DFT results

Formula	Case	Theory	Remark	Result
tricarbonyl(2,3-dimethylbutadiene)ruthenium adsorbed on Si(100)-(2×1), with one H on each dimer atom	non-dissociative adsorption, θ = 0.85 nm⁻²	rev-vdW-DF2//r2SCAN+rVV10	not checked against measurements	adsorption energy, negative when adsorption is favourable -0.52 eV
SiH₃Br* on Mo(111)	-	rev-vdW-DF2	this method missed its lab check	surface binding energy of the adsorbate, Eb (negative if bound) -2.08 eV; formation energy referenced to gas-phase SiH₄, HBr and H₂ -2.81 eV
Ru(acac)2(CO)2 adsorbed on Ru(10-15)	acac: acetylacetonate	rev-vdW-DF2	this method missed its lab check; some starts fell apart, so it may be short-lived	surface binding energy of the adsorbate, Eb (negative if bound) -3.37 eV; formation energy ΔEf with respect to solid ruthenium and gaseous CH₄, H₂O and H₂ 11.04 eV
dicobalt hexacarbonyl tert-butylacetylene adsorbed on fluorinated monoclinic HfO2(-111), with 18.3 F per nm²	coverage 0.76 per nm², intact	r2SCAN+rVV10	not checked against measurements; the surface is metastable, as it has a lower form; a bond of the surface opens	adsorption energy, negative when adsorption is favourable -0.98 eV
Ge(OEt)4 adsorbed on hydroxylated α-Al2O3(0001), with 15.3 bridging OH per nm²	non-dissociative adsorption, θ = 0.73 nm⁻²	ωB97M-V//r2SCAN+rVV10	not checked against measurements	adsorption energy, negative when adsorption is favourable -1.23 eV
AlHMe2 adsorbed on α-cristobalite SiO2(101) with 4.9 single silanols per nm²	coverage 0.61 per nm², intact	HSE06-D3//r2SCAN+rVV10	the same calculation in r2SCAN+rVV10 missed its lab check; counts from the monomer, though the vapour can be largely dimers	adsorption energy, negative when adsorption is favourable -1.36 eV
CoCp(CO)2 adsorbed on amorphous Si3N4 with 4.3 NH2 and 4.3 NH per nm²	non-dissociative adsorption, θ = 0.86 nm⁻²	r2SCAN+rVV10	not checked against measurements; one small patch, and a learned potential made the glass; the surface is metastable, as it has a lower form	adsorption energy, negative when adsorption is favourable -0.75 eV